crystal, space group, case, theory, result, experimental value
L12 Ni3Pt, No. 221, -, r2SCAN meta-GGA, lowest optical phonon frequency at Γ (imaginary shown as negative) 151.9 cm-1, -
trigonal MoSiGe, No. 153, -, HSE06 hybrid DFT, lowest optical phonon frequency at Γ (imaginary shown as negative) 158.0 cm-1, -
rhombohedral NiPdF6, No. 148, "+0.75% shear, axes [0001] and [11-20]", MACE-MPA-0 (machine-learned potential), lowest optical phonon frequency at Γ (imaginary shown as negative) 122.1 cm-1, -
tetragonal GaInCu2S4, No. 82, "+3.6% shear, axes [001] and [110]", PET-OMat-S (machine-learned potential), lowest optical phonon frequency at Γ (imaginary shown as negative) 69.90 cm-1, -
trigonal ZnVCaF6, No. 149, "under biaxial strain of +3.6% in the (0001) plane, other dimensions fixed", r2SCAN meta-GGA, lowest optical phonon frequency at Γ (imaginary shown as negative) 125.9 cm-1, -
Ti2TaCu, P4/mmm, -, PET-OMat-S (machine-learned potential), lowest optical phonon frequency at Γ (imaginary shown as negative) 123.1 cm-1, -
SnGeSi, P3m1, -2% biaxial strain in the (0001) plane, SevenNet-l3i5 (machine-learned potential), lowest optical phonon frequency at Γ (imaginary shown as negative) 43.94 cm-1, -
tetragonal SnCs2Cl5I, No. 107, -, HSE06 hybrid DFT, lowest optical phonon frequency at Γ (imaginary shown as negative) 20.91 cm-1, -
Ga5N2AsSb2, R3m, -, DFT (PBEsol), lowest optical phonon frequency at Γ (imaginary shown as negative) 29.50 cm-1, -
rhombohedral PbPd5, No. 155, -, PET-OMat-S (machine-learned potential), lowest optical phonon frequency at Γ (imaginary shown as negative) 56.13 cm-1, -
rhombohedral Zn5S2Se2Te, No. 160, "under biaxial strain of +3% in the (10-10) plane, other dimensions fixed", r2SCAN meta-GGA, lowest optical phonon frequency at Γ (imaginary shown as negative) 37.25 cm-1, -
BeAg2I4, I-42m, -, r2SCAN meta-GGA, lowest optical phonon frequency at Γ (imaginary shown as negative) 27.15 cm-1; directionally averaged lattice thermal conductivity κL at 300 K 0.495 W/(m K); κ_lat ⊥ c at 300 K 0.428 W/(m K); κph ∥ c at 300 K 0.629 W/(m K); average lattice thermal conductivity of the isotopically pure crystal at 300 K 0.495 W/(m K), -
tetragonal CuKC2, No. 123, -, LDA+SOC, lowest optical phonon frequency at Γ (imaginary shown as negative) 62.22 cm-1, -
InGaAs2, Cm, +0.75% biaxial strain in the (001) plane, MACE-MPA-0 (machine-learned potential), lowest optical phonon frequency at Γ (imaginary shown as negative) 47.12 cm-1, -
CuNiGe3O8, Cm, -1.5% biaxial strain in the (100) plane, PET-OMat-S (machine-learned potential), lowest optical phonon frequency at Γ (imaginary shown as negative) 137.5 cm-1, -
triclinic In3ZnAsS4, No. 1, -, r²SCAN+D4, lowest optical phonon frequency at Γ (imaginary shown as negative) 69.12 cm-1; ε∞ (isotropic average) 6.367; n∞ (orientational average) 2.523, -
cubic NiGe, No. 198, in the NiSi lattice, r2SCAN meta-GGA, lowest optical phonon frequency at Γ (imaginary shown as negative) 108.5 cm-1, -
monoclinic Lu4Se5S, No. 6, -, HSE06 hybrid DFT, lowest optical phonon frequency at Γ (imaginary shown as negative) 38.63 cm-1, -
rhombohedral Sn3Pb5Se8, No. 166, -, r2SCAN meta-GGA, lowest optical phonon frequency at Γ (imaginary shown as negative) -39.03 cm-1, -
Pt2Al3, R-3m, -, MACE-MPA-0 (machine-learned potential), lowest optical phonon frequency at Γ (imaginary shown as negative) 46.47 cm-1, -
rhombohedral Zn3Cd2Se3Te2, No. 160, -0.5% equibiaxial strain in (11-20), DFT (PBEsol), lowest optical phonon frequency at Γ (imaginary shown as negative) 24.33 cm-1, -
trigonal ScGe2SbSe5, No. 156, -, r²SCAN+rVV10, lowest optical phonon frequency at Γ (imaginary shown as negative) 30.85 cm-1, -
tetragonal Tl2AgAsS2, No. 119, under 1 GPa pressure, MACE-MPA-0 (machine-learned potential), lowest optical phonon frequency at Γ (imaginary shown as negative) 19.36 cm-1, -
tetragonal ZrBaO3, No. 140, -, r2SCAN meta-GGA, lowest optical phonon frequency at Γ (imaginary shown as negative) 24.80 cm-1; ε∞ (isotropic average) 4.484; n∞ (orientational average) 2.118; birefringence (ne − no) 0.002, ZrBaO3 (Pm-3m): electronic permittivity = 4